Calculated properties

N-incorporated SiO2 on the polar surfaces of 4H-SiC, Si atom (bonded to 2 O at 1.64 Å, 1 C at 1.86 Å and 1 Si at 2.53 Å; 1.5 Å from the defect's centre; 1.0 Å into the amorphous SiO2 from the interface at the C face (000-1) of 4H-SiC) at an O vacancy (charge 0; 1.5 Å into the amorphous SiO2 from the interface at the C face (000-1) of 4H-SiC) in a stack / HSE06 ΔSCF (remark: atoms' shifts narrowly missed their lab check; one small model of the interface; the frozen core made Si's shifts 12% too large in test molecules; includes this model's interface dipole) / Si 2p CLS vs. the mean BE inside defect-free 4H-SiC: 1.17 eV
SiO2 on (001)-oriented Si with 1.5% compressive biaxial strain applied, Si atom (bonded to 3 Si at 2.34 to 2.40 Å; 3.5 Å from the defect's centre; 7.6 Å into the Si from the interface) at a Si vacancy (charge -2; 7.7 Å into the Si from the interface) in a stack / HSE06 ΔSCF (remark: atoms' shifts narrowly missed their lab check; one small model of the interface; the frozen core made Si's shifts 12% too large in test molecules) / ΔBE (Si 2p, same atom, with defect minus without): -1.07 eV
(001) silicon with HfO2 over an interlayer of SiO2, Si atom (bonded to 1 O at 1.61 Å and 3 Si at 2.32 to 2.33 Å; bonded to the added O; 5.6 Å into the Si from the Si/SiO2 interface at the channel's upper face) at interstitial O (charge 0; 6.5 Å into the Si from the Si/SiO2 interface at the channel's upper face) in a stack / PBEsol ΔSCF on HSE06 geometries (remark: atoms' shifts narrowly missed their lab check; one small model of the interface; the frozen core made Si's shifts 12% too large in test molecules) / ΔBE (Si 2p, same atom, with defect minus without): 0.49 eV / Si 2p initial-state shift referenced to the same atom without the defect: 0.20 eV / final-state contribution to the Si 2p core-level shift relative to the same atom without the defect: 0.29 eV